Simulation summary

reaction Me-amd* + HI* → HMe-amd* + I* on Ir(111), HMe-amd: N,N'-dimethylacetamidine, Me-amd: N,N'-dimethylacetamidinate by harmonic transition-state theory on rev-vdW-DF2 (remark: this method missed its lab check on barriers) -> log10 of the forward rate constant in s⁻¹ at 200 °C, per site at unit coverages 9.4, log10 of the forward rate constant in s⁻¹ at 300 °C, per site at unit coverages 9.8, log10 of the forward rate constant in s⁻¹ at 400 °C, per site at unit coverages 10.0, base-10 logarithm of the per-site reverse rate constant in s⁻¹ at 300 °C and unit coverages -1.0
dimerized Si(100)-(2×1) with one terminal Si-Cl bond per dimer atom, etch step (*Si)2(*SiCl)SiCl + HCl(g) → (*Si)2SiCl2 + *SiHCl (HCl breaking the Si-Si dimer bond; biaxially strained by -2%), simulation cell of 1.14 nm² by HSE06-D3(BJ)//r2SCAN+rVV10 (remark: r2SCAN+rVV10 missed its lab check on barriers) -> activation barrier relative to the adsorbed reactants 1.96 eV, barrier height relative to the separated reactants 1.78 eV, reverse barrier 1.62 eV, overall forward barrier (maximum energy rise between any two states in reaction order) 1.96 eV
wurtzite-type AlN with magnesium substituted on 8.33% and hafnium on 8.33% of the cation sites, zero external stress, random alloy modelled by one Al40Mg4Hf4N48 SQS by r²SCAN -> static dielectric tensor component ε_11 = ε_22 at constant strain (3 ∥ c) 8.34, static dielectric constant parallel to c at constant strain, ε_∥^S 10.79
P2O5-SiO2 glass with an atomic ratio Si:P of 8:1 (model composition Si32P4O74), one HCl molecule by transition-state theory on PBE0-D3(BJ) on r2SCAN+rVV10 geometries (remark: not checked against measurements; the glass is a bond-switching model; may hold only below about 10^5 Pa; for the intact gas, which may also react with the glass; uncertain by an order of magnitude or more; a real film may be far more permeable; in some cells a lower path may be missing) -> dilute-gas permeability at 25 °C (log10 of the value in mol/(m s Pa), median of 5 cells) -35.1
isolated O⁰–Mn⁰ atom pair, lowest electronic state found, relative to the separated-atom limit by scalar-relativistic ωB97M-V (remark: not checked against measurements) -> interatomic potential energy U(r) at r = 0.9 Å 35.68 eV, interatomic potential energy U(r) at r = 1 Å 19.86 eV, interatomic potential energy U(r) at r = 1.1 Å 10.13 eV, interatomic potential energy U(r) at r = 1.2 Å 4.183 eV, interatomic potential energy U(r) at r = 1.3 Å 0.084 eV, interatomic potential energy U(r) at r = 1.4 Å -2.169 eV
tetragonal (P42/nmc) HfO2 with Ca on 6.25% of the cation sites and compensating vacancies on 3.12% of the O sites, clamped to the polar phase's (111) plane at +2% biaxial strain, in its own lowest orientation, one quasi-random Hf30Ca2O62 cell by LDA (remark: not checked against measurements; the tetragonal cell is distorted, and is tetragonal only on average) -> shortest edge length of the pseudo-cubic unit cell 5.044 Å, pseudocubic lattice parameter b_pc, with a_pc ≤ b_pc ≤ c_pc 5.096 Å, length of the longest pseudocubic cell edge 5.104 Å
TaI5* + Al* → TaI4* + AlI* on Al-terminated Al3Ta(110) by harmonic transition-state theory on RPBE//rev-vdW-DF2 (remark: close to its periodic image, so may depend on the cell's size) -> log10 of the forward rate constant in s⁻¹ at 200 °C, per site at unit coverages 10.5, log10 of the forward rate constant in s⁻¹ at 300 °C, per site at unit coverages 10.8, log10 of the forward rate constant in s⁻¹ at 400 °C, per site at unit coverages 11.1
amorphous SiO2 slab with an areal density of 4.1 OH per nm², etch step (*O)3Si(OH) + HF(g) → (*O)2SiF(OH) + *OH (HF breaking the Si-O back bond), initial d(Si–O) = 1.59, 1.61, 1.64, 1.65 Å at one Si site, 1.45 nm² supercell by r2SCAN+rVV10 (remark: one patch of a glass that a learned potential made; one site of one small amorphous model; the surface is metastable, as it has a lower form) -> Bader charge on the reacting Si atom in the transition state 3.34 e, Bader charge on the reacting O atom in the transition state -1.59 e, Bader charge on the reacting F atom in the transition state -0.80 e, Bader charge on the reacting H atom in the transition state 0.69 e
gas-phase ligand exchange SiH(N(CH3)2)3 + AlH3 → SiH2(N(CH3)2)2 + AlH2(N(CH3)2) by ωB97X-D3(BJ) -> r(Si–N) of the reacting bond in the first reactant 1.72 Å, Si-N Mayer BO (reacting bond, reactant 1) 1.14, Si Hirshfeld charge (first reactant) 0.41 e, r(Al-H) for the reacting bond of reactant 2 1.59 Å, Mayer bond order of the reacting Al-H bond in the second reactant 0.95, Hirshfeld charge on Al in the second reactant 0.49 e
vacant O site in a stack of (010)-oriented monoclinic HfO2 between TiN(001) contacts with 3.7×10¹⁴ more O atoms per cm², 4.7 angstrom from the electrode's outer atomic plane at interface no. 1, inside monoclinic HfO2, bonding partners 3 Hf, 9.4×10¹³ per square centimetre by HSE06 (remark: one site in one model; includes a wider rearrangement of the stack; not checked against measurements) -> defect formation energy for electrons exchanged with the electrode Fermi level, with respect to O2 molecules 4.63 eV, energy of O uptake by the electrode from this site onto an interior N site, the N relocating towards or into the interface (negative when downhill) 5.66 eV, E_scav(O), this site → pre-existing V_N in the electrode (negative = exothermic) 0.83 eV, energy to move O from this site to the nearer interface (negative if favorable) 2.48 eV
the reaction Si2H6* + F* → SiH3SiH2* + HF* on Si-terminated C54-TiSi2(111) by rev-vdW-DF2 -> stretched Si-H bond length in the TS geometry (bond breaking) 1.90 Å, transition-state H–F distance for the bond being formed 1.19 Å, transition-state imaginary-mode wavenumber with immobile slab atoms, sign dropped 1041 cm-1, q_ads(TS), net Bader charge -0.66 e, change in forward activation energy on including zero-point energy -0.08 eV
gas-phase ion-pair formation e⁻ + SiPh(OMe)3 → Si(OMe)3⁺ + Ph⁻ + e⁻ by PBE0-D3(BJ)//ωB97X-D3(BJ) (remark: not checked against measurements) -> thermodynamic threshold energy at 0 K 9.66 eV
amorphous indium gallium zinc oxide with an atomic ratio of In:Ga:Zn = 2:1:3, Zn atom (bonded to 4 O; 3.85 Å from the defect) at an O vacancy (charge +2; the missing O was bonded to 2 In, 1 Ga and 1 Zn; nearest metals In at 2.4 Å, In at 2.5 Å, Zn at 2.6 Å, Ga at 2.8 Å and Zn at 2.9 Å) by LAK on r2SCAN geometries (remark: such values missed their lab check; a learned potential made the glass) -> C_Q(⁶⁷Zn) 26.1 MHz
monoclinic HfO2 in P21/c, C on O's site next to Zr on Hf's site, charge +4, at a 3-fold site of O, C1 symmetry, local vibrational mode: the highest of 3, mainly a stretch of O-C by r²SCAN (remark: its lab check passed, but had no case like this) -> harmonic vibrational frequency 1302 cm-1, harmonic vibrational wavenumber after ¹²C → ¹³C isotopic substitution of the defect's C 1271 cm-1, harmonic vibrational frequency with ¹⁸O substituted for ¹⁶O at an O site 1.30 Å from the defect C atom 1280 cm-1
amorphous InGaZnO4 (cooled at 270 K/ps), O atom (bonded to 1 In, 1 Ga and 1 Zn; to 2 In and 1 Ga without the defect; 2.52 Å from the defect) at an O vacancy (charge +2; the missing O was bonded to 1 In and 3 Zn; nearest metals Zn at 1.9 Å, Zn at 2.1 Å, In at 2.6 Å, Zn at 2.9 Å and Ga at 3.3 Å) by r²SCAN (remark: not checked against measurements; a learned potential made the glass; includes a lasting rearrangement of the glass; without the cell's charged background, about 0.2 eV higher per unit of positive charge; with the core hole its sign may differ) -> initial-state O 1s core-level binding energy shift relative to the O average in the defect-free film -0.04 eV, change in the atom's initial-state O 1s binding energy on introducing the defect -0.26 eV
amorphous Ta2O5 with 4.7 OH per 100 Å² of surface, reaction [C6H5N]H* + Hf(NMe2)4 → [C6H5N]Hf(NMe2)3* + HNMe2 (Hf(NMe2)4 = tetrakis(dimethylamido)hafnium) at a full inhibitor layer of aniline (bound by aniline + OH* → C6H6N* + H2O; 3.9 per nm²), A = 1.27 nm² per cell by rev-vdW-DF2//r2SCAN+rVV10 (remark: not checked against measurements; from a constrained structure, not a true saddle; one patch of a glass that a learned potential made; the slab has a lower form) -> TS energy relative to separated reactants 0.92 eV, activation energy from the adsorbed state 1.59 eV
surface step CCC(CH3)CO* + O* → CCC(CH2)CO* + OH* on the (10-15) face of ruthenium by harmonic transition-state theory on rev-vdW-DF2 (remark: this method missed its lab check on barriers) -> log10 of the forward rate constant in s⁻¹ at 200 °C, per site at unit coverages -1.2, log10 of the forward rate constant in s⁻¹ at 300 °C, per site at unit coverages 1.1, log10 of the forward rate constant in s⁻¹ at 400 °C, per site at unit coverages 2.7, base-10 logarithm of the per-site reverse rate constant in s⁻¹ at 300 °C and unit coverages 4.5
amorphous indium gallium zinc oxide with an atomic ratio of In:Ga:Zn = 1:3:6, Ga atom (bonded to 5 O; to 4 O without the defect; 2.46 Å from the defect) at interstitial H (charge +1; as a hydroxyl; nearest metals Zn at 2.4 Å, Ga at 2.4 Å, Ga at 2.5 Å, Ga at 2.5 Å and Zn at 2.6 Å) by HSE06 on r2SCAN geometries (remark: such values missed their lab check; a learned potential made the glass; includes a lasting rearrangement of the glass) -> ⁷¹Ga quadrupolar coupling constant C_Q -17.4 MHz
amorphous In-Ga-O with In:Ga = 1:1, O atom (bonded to 2 In and 1 Ga; 3.12 Å from the defect) at an O vacancy (charge 0; the missing O was bonded to 3 In and 1 Ga; nearest metals Ga at 1.7 Å, In at 2.0 Å, In at 2.5 Å, In at 2.7 Å and In at 3.2 Å) by r²SCAN (remark: not checked against measurements; a learned potential made the glass; it may ionize in a larger cell; with the core hole its sign may differ) -> initial-state O 1s core-level binding energy shift relative to the O average in the defect-free film 0.52 eV, change in the atom's initial-state O 1s binding energy on introducing the defect -0.03 eV
electron-induced dipolar dissociation of gaseous TaHCl4 into Cl⁻ and TaHCl3⁺ by PBE0-D3(BJ)//ωB97X-D3(BJ) (remark: not checked against measurements) -> thermodynamic threshold energy at 0 K 7.83 eV
amorphous indium gallium zinc oxide with an atomic ratio of In:Ga:Zn = 1:2:1, O atom (neighbours Ga at 1.81 Å (which has 4 O), Ga at 1.82 Å (4 O), Zn at 1.98 Å (4 O)), quenched, defect-free, sample ID 4, 1 eV broadening applied, energy calibrant: measured ZnO peak by LAK with a full core hole on r2SCAN geometries (remark: such values missed their lab check; a learned potential made the glass) -> photon energy at which the O K-edge absorption cross section first reaches 0.25 Mb 532.75 eV, O K-edge absorption centroid position in the 528–548 eV window 538.79 eV, photon energy hν of the single maximum in the O K-edge photoabsorption cross-section 537.0 eV
isolated As⁰–Nb⁰ atom pair, lowest state identified, atoms colliding head-on, vs. initial relative kinetic energy by scalar-relativistic ωB97M-V (remark: not checked against measurements) -> minimum internuclear distance at a collision energy of 1000 eV 0.620 Å, minimum internuclear distance at a collision energy of 3000 eV 0.4432 Å
isolated As⁰–Lu⁰ atom pair, lowest state identified, atoms colliding head-on, vs. initial relative kinetic energy by scalar-relativistic MP2 (remark: not checked against measurements) -> minimum internuclear distance at a collision energy of 1000 eV 0.664 Å
gaseous Mn(OH)(CO)3⁻, doublet, anion of: tricarbonyl(hydroxo)manganese by ωB97X-D3(BJ) -> lowest Hirshfeld spin population among the carbonyl ligands -0.04, max. Hirshfeld spin population per carbonyl ligand 0.06